Computed values

non-crystalline InGaZnO4 formed by cooling at 3 kelvin per picosecond, O atom (bonded to 1 Ga and 2 Zn; 3.42 Å from the defect) at interstitial H (charge +1; as a hydroxyl; nearest metals Zn at 2.3 Å, Ga at 2.4 Å, In at 2.5 Å, In at 2.8 Å and Zn at 3.0 Å) by DFT (r2SCAN) (remark: such values missed their lab check; a learned potential made the glass; includes a lasting rearrangement of the glass) => quadrupole coupling C_Q of ¹⁷O 3.35 MHz, field-gradient asymmetry η 0.41
gaseous Cu(NH2)2, name: diamidocopper by B2GP-PLYP-D3(BJ)//ωB97X-D3(BJ) (remark: not checked against measurements; the double hybrid and the other functionals disagree) => vertical ionization energy 7.29 eV, vertical electron affinity 2.25 eV, adiabatic electron affinity 2.56 eV
vacuum-separated Hf0.5Zr0.5O2 (-111) slab containing 8 cation layers and constructed from the monoclinic structure (space group P21/c), alternating Hf and Zr planes, in-plane lattice parameters relaxed, as-cut areas used, clean surfaces by r2SCAN+rVV10 (remark: not checked against measurements) => effective coordination number in cation layer 7 (counted from the face with the higher vacuum level) 6.8, effective coordination number in cation layer 8 (counted from the face with the higher vacuum level) 5.8
amorphous In-Ga-Zn-O (In:Ga:Zn = 2:2:1), O atom (bonded to 1 In and 3 Ga; to 1 In and 2 Ga without the defect; 3.47 Å from the defect) at interstitial H (charge -1; as a hydroxyl; nearest metals Zn at 2.5 Å, Ga at 2.5 Å, In at 2.7 Å, Ga at 2.8 Å and Ga at 2.8 Å) by LAK on r2SCAN geometries (remark: such values missed their lab check; a learned potential made the glass; metals trap two of the electrons, and in HSE06 such forms are almost never as stable as charge +1) => quadrupole coupling C_Q of ¹⁷O -2.12 MHz
an isolated pair of neutral He and Rb atoms, lowest electronic state found, classical scattering by the repulsive part of the potential, by centre-of-mass energy by scalar-relativistic LDA (remark: not checked against measurements) => momentum-transfer cross section (at 100 eV) 1.67 Å², momentum-transfer cross section (at 300 eV) 0.788 Å², momentum-transfer cross section (at 1000 eV) 0.287 Å², momentum-transfer cross section (at 3000 eV) 0.0997 Å²
amorphous Si3N4 with 4.3 NH2 and 4.3 NH per nm², reaction N-[C2H6ClSi]* + MoCl5 → N-MoCl4* + [C2H6ClSi]Cl at a full inhibitor layer of dichlorodimethylsilane (bound by SiMe2Cl2 + H* → SiC2H6Cl* + HCl; 2.6 per nm²), less one molecule per cell,, 1.16 nm² cell, gas at 10 Pa by transition-state theory on optB88-vdW//r2SCAN+rVV10 (remark: not checked against measurements; a structure isn't fully relaxed; from a constrained structure, not a true saddle; its edge-sharing tetrahedra may be unusually reactive; one patch of a glass that a learned potential made; the slab has a lower form; with estimated vibrations) => log10 of the rate constant of the reaction from the adsorbed state in s⁻¹ (400 °C) -19.9
monoclinic Ga2O3, N-on-O substitution (NO), charge +2, spin 1/2, on the O site with 3 Ga at a mean 1.91 Å, about C1 symmetry, nucleus: Ga with 5 O at 1.92 to 2.09 Å and 1 N at 2.10 Å, 2.1 Å from the atom with the most spin by hybrid DFT (HSE06) => quadrupole coupling eQVzz/h of ⁶⁹Ga -6.91 MHz, field-gradient asymmetry η 0.58, net spin on the atom (in its Voronoi cell) -0.001 electrons, net s spin on the atom (in its PAW sphere) -0.003 electrons, net p spin on the atom (in its PAW sphere) -0.003 electrons, net d spin on the atom (in its PAW sphere) 0.003 electrons
amorphous ternary oxide containing indium and zinc in a mole ratio of 5 to 1, O atom (bonded to 4 In; 3.35 Å from the defect) at an O vacancy (charge 0; the missing O was bonded to 3 In and 1 Zn; nearest metals In at 1.8 Å, Zn at 2.4 Å, In at 2.6 Å, In at 2.7 Å and In at 3.0 Å) by DFT (r2SCAN) (remark: not checked against measurements; a learned potential made the glass; it may ionize in a larger cell; with the core hole its sign may differ) => initial-state O 1s binding-energy shift (relative to its element's mean in the defect-free film) 0.16 eV, initial-state O 1s binding-energy shift (relative to the same atom without the defect) -0.05 eV
amorphous ternary oxide containing gallium and zinc in a mole ratio of 5 to 1, O atom (neighbours Ga at 1.81 Å (which has 3 O), Ga at 1.88 Å (4 O), Ga at 1.97 Å (5 O); 1.94 Å from the defect) at an O vacancy (charge +1; the missing O was bonded to 3 Ga; nearest metals Ga at 1.7 Å, Ga at 1.7 Å, Ga at 1.9 Å, Ga at 3.2 Å and Zn at 3.3 Å) by DFT (r2SCAN) (remark: a learned potential made the glass; this form is never the stable one in HSE06) => net s spin on the atom (in its PAW sphere) 0.005 electrons, net p spin on the atom (in its PAW sphere) 0.079 electrons
elementary step SiH2I* → SiH2* + I* on the Si-terminated (210) surface of TiSi (cell with b < c < a) by optB88-vdW//rev-vdW-DF2 (remark: the same calculation in rev-vdW-DF2 missed its lab check; the saddle has no imaginary mode on a rigid slab) => activation barrier from the adsorbed reactant 0.08 eV
amorphous In-Ga-Zn-O (In:Ga:Zn = 4:1:1), In atom (bonded to 4 O at 2.02 to 2.09 Å), pristine, quenched model 4 by DFT (r2SCAN) (remark: such values missed their lab check, which had only other elements; a learned potential made the glass) => quadrupole coupling C_Q of ¹¹⁵In -149 MHz, field-gradient asymmetry η 0.61
reaction of [Fe(H2O)6]³⁺ with H3SiO4⁻ in water to give [Fe(H3SiO4)(H2O)5]²⁺ and H2O, ligand, in any protonation state: silicate by r2SCAN-D4/SMD//B3LYP-D4 with no outer waters (remark: the same calculation in ωB97M-V/SMD missed its lab check; the method's mean absolute error on like measurements is 8.8 log units) => log10 of the binding constant at 25 °C 24.9
orthorhombic ZrSi2 (Cmcm, no. 63), Co-on-Si substitution (CoSi), 4c Si position, closest atom Si at 2.60 Å by r2SCAN + defect scattering theory (remark: not checked against measurements; it's magnetic in only some functionals) => residual resistivity in the dilute limit (averaged over directions) 31.8 μΩ cm per at.%, residual resistivity in the dilute limit (along a) 17.3 μΩ cm per at.%, residual resistivity in the dilute limit (along b) 64.5 μΩ cm per at.%, residual resistivity in the dilute limit (along c) 13.5 μΩ cm per at.%
a 3-atom Ag cluster on a free monolayer of MoS2, with one top S in 16 missing, unreacted with the surface by r2SCAN+rVV10 (remark: this method missed its lab check; the flat form isn't level) => energy of the heaped or upright form less the flat-lying form -0.05 eV
bare Ru(0001) surface, reaction HfCp(OMe)3 → C8H13HfO3* + H* (by C-H scission; HfCp(OMe)3 = (cyclopentadienyl)trimethoxohafnium) at a full inhibitor layer of bis(dimethylamino)dimethylsilane (bound by SiMe2(NMe2)2 → SiC6H17N2* + ½ H2; 1.9 per nm²), 1.57 nm² surface unit cell, gas-phase pressure of 10 Pa by transition-state theory on r2SCAN+rVV10 (remark: not checked against measurements; an unconfirmed saddle; assumes that the H is carried off; with estimated vibrations) => log10 of the net rate per site in s⁻¹, ignoring competing reactions (150 °C) -7.9, log10 of the net rate per site in s⁻¹, ignoring competing reactions (250 °C) -7.5, log10 of the net rate per site in s⁻¹, ignoring competing reactions (350 °C) -7.3
monoclinic ordered Ga0.125Al0.875N (Cm, no. 8), interstitial H (H_{i}), ordered alloy by hybrid DFT (HSE06) (remark: a lower state may be missing; the host's gap may be too narrow) => transition level above valence band (+1/-1) 3.14 eV, transition level below conduction band (+1/-1) 2.09 eV